Calculations on cubic NbN with PET-MAD-S 1.6 (machine-learned potential) yield a total energy with respect to the WC structure type of 237.8 meV atom⁻¹.